Relaxed structures from a DFT study of gaseous Zr(NHMe)(NMe2)3; name: tris(dimethylamido)(methylamido)zirconium

They can include metastable forms and fragments. An ion may have rearranged or come apart. Learned potentials proposed many of the starting structures.

The neutral form of Zr(NHMe)(NMe2)3 (7 C, 22 H, 4 N and 1 Zr atoms, singlet), relaxed in ωB97X-D3(BJ):
34
pbc="F F F"
Zr 0.337 0.032 0.055
C 2.36 -2.29 -0.574
N 2.145 -0.932 -0.099
H 1.406 -2.722 -0.92
H 2.746 -2.967 0.212
H 3.061 -2.337 -1.429
H 3.006 -0.518 0.237
C -1.56 -2.163 -0.731
N -1.163 -1.335 0.39
C -1.943 -1.588 1.58
H -1.409 -3.243 -0.53
H -0.968 -1.911 -1.629
H -2.627 -2.021 -0.998
H -3.024 -1.401 1.414
H -1.844 -2.636 1.929
H -1.618 -0.931 2.403
C 0.733 0.834 2.844
N 0.415 1.413 1.554
C 0.211 2.843 1.593
H 1.659 1.259 3.279
H -0.082 0.976 3.583
H 0.897 -0.258 2.75
H -0.028 3.22 0.586
H 1.115 3.379 1.946
H -0.621 3.124 2.268
C 0.711 1.116 -2.944
N -0.042 0.971 -1.72
C -1.375 1.537 -1.792
H 0.204 0.628 -3.802
H 0.856 2.181 -3.216
H 1.705 0.657 -2.833
H -1.357 2.629 -1.979
H -1.989 1.071 -2.589
H -1.915 1.382 -0.838

The cation of Zr(NHMe)(NMe2)3 (7 C, 22 H, 4 N and 1 Zr atoms, charge +1, doublet), relaxed in ωB97X-D3(BJ):
34
pbc="F F F"
Zr 0.482 0.048 -0.27
C 2.589 -1.988 0.297
N 1.903 -1.28 -0.785
H 2.146 -1.707 1.271
H 3.661 -1.74 0.352
H 2.491 -3.083 0.206
H 2.274 -1.532 -1.693
C -2.678 -0.79 0.064
N -1.32 -1.248 0.214
C -1.179 -2.576 0.752
H -3.298 -1.56 -0.429
H -2.711 0.145 -0.511
H -3.113 -0.618 1.067
H -1.794 -2.695 1.662
H -1.549 -3.308 0.009
H -0.129 -2.803 0.975
C 1.704 0.966 2.567
N 0.729 0.971 1.491
C -0.363 1.915 1.7
H 2.144 1.969 2.705
H 1.242 0.665 3.525
H 2.523 0.268 2.343
H -1.086 1.87 0.861
H -0.006 2.959 1.762
H -0.927 1.686 2.622
C -0.173 0.4 -2.99
N -0.187 1.194 -1.764
C -0.63 2.562 -1.966
H -1.18 0.326 -3.439
H 0.516 0.815 -3.746
H 0.16 -0.638 -2.781
H 0.012 3.081 -2.699
H -1.668 2.597 -2.344
H -0.585 3.126 -1.024

The anion of Zr(NHMe)(NMe2)3 (7 C, 22 H, 4 N and 1 Zr atoms, charge -1, doublet), relaxed in ωB97X-D3(BJ):
34
pbc="F F F"
Zr 0.214 0.174 0.263
C 1.83 2.235 -1.634
N 1.128 1.961 -0.4
H 1.32 2.976 -2.289
H 2.868 2.605 -1.482
H 1.917 1.303 -2.22
H 1.05 2.791 0.176
C -2.587 -1.337 0
N -1.376 -0.907 -0.652
C -1.367 -1.261 -2.046
H -2.725 -2.443 -0.037
H -2.576 -1.037 1.06
H -3.5 -0.895 -0.465
H -0.429 -0.926 -2.522
H -2.212 -0.803 -2.613
H -1.441 -2.362 -2.211
C -2.013 1.932 1.219
N -0.984 1.084 1.773
C -1.049 1.044 3.205
H -1.959 1.939 0.114
H -1.927 2.992 1.554
H -3.042 1.595 1.488
H -2.024 0.647 3.58
H -0.251 0.395 3.601
H -0.926 2.051 3.671
C 1.616 -2.586 -0.478
N 1.789 -1.168 -0.285
C 3.188 -0.829 -0.207
H 2.093 -2.943 -1.422
H 2.067 -3.19 0.346
H 0.546 -2.842 -0.528
H 3.737 -1.099 -1.14
H 3.712 -1.352 0.628
H 3.314 0.254 -0.048

The neutral form of Zr(NHMe)(NMe2)2 (5 C, 16 H, 3 N and 1 Zr atoms, doublet), relaxed in ωB97X-D3(BJ):
25
pbc="F F F"
Zr -0.227 -0.262 -0.182
C -2.416 -2.186 0.792
N -1.382 -1.952 -0.207
H -2.473 -1.326 1.482
H -2.22 -3.08 1.413
H -3.422 -2.294 0.348
H -1.327 -2.722 -0.86
C 2.414 0.755 -1.761
N 1.25 -0.08 -1.575
C 1.092 -1.061 -2.635
H 2.358 1.341 -2.7
H 3.344 0.154 -1.803
H 2.521 1.465 -0.926
H 0.97 -0.586 -3.628
H 0.186 -1.674 -2.466
H 1.95 -1.759 -2.693
C -0.911 0.999 2.705
N -0.341 1.045 1.378
C 0.321 2.304 1.092
H -1.683 1.781 2.851
H -0.141 1.143 3.488
H -1.386 0.022 2.89
H 1.185 2.49 1.763
H 0.705 2.315 0.054
H -0.368 3.167 1.18

The cation of Zr(NHMe)(NMe2)2 (5 C, 16 H, 3 N and 1 Zr atoms, charge +1, singlet), relaxed in ωB97X-D3(BJ):
25
pbc="F F F"
Zr -0.458 -0.122 -0.49
C -2.321 -2.116 0.666
N -1.15 -1.965 -0.205
H -2.703 -1.12 0.96
H -2.081 -2.661 1.593
H -3.145 -2.634 0.152
H -0.807 -2.859 -0.536
C 2.548 0.69 -1.265
N 1.313 -0.074 -1.366
C 1.381 -1.167 -2.338
H 2.795 1.169 -2.228
H 3.387 0.031 -0.984
H 2.457 1.47 -0.497
H 1.605 -0.789 -3.35
H 0.409 -1.699 -2.403
H 2.142 -1.915 -2.061
C -1.17 1.035 2.413
N -0.637 1.093 1.06
C -0.034 2.381 0.719
H -1.97 1.782 2.556
H -0.375 1.237 3.151
H -1.581 0.037 2.623
H 0.848 2.603 1.343
H 0.307 2.389 -0.339
H -0.76 3.204 0.826

The anion of Zr(NHMe)(NMe2)2 (5 C, 16 H, 3 N and 1 Zr atoms, charge -1, singlet), relaxed in ωB97X-D3(BJ):
25
pbc="F F F"
Zr 0.154 -0.636 0.261
C -2.545 -2.674 0.467
N -1.294 -1.991 0.69
H -3.126 -2.137 -0.3
H -3.182 -2.722 1.376
H -2.415 -3.716 0.105
H -0.722 -2.515 1.385
C 2.363 0.294 -1.428
N 1.039 -0.263 -1.582
C 0.661 -0.439 -2.956
H 2.446 1.319 -1.86
H 3.152 -0.329 -1.901
H 2.63 0.361 -0.354
H 0.659 0.521 -3.52
H -0.357 -0.858 -3.018
H 1.345 -1.13 -3.5
C -0.698 1.238 2.598
N 0.021 1.135 1.351
C 0.536 2.413 0.926
H -1.562 1.939 2.528
H -0.052 1.601 3.428
H -1.094 0.254 2.897
H 1.27 2.836 1.648
H 1.041 2.328 -0.05
H -0.271 3.171 0.808
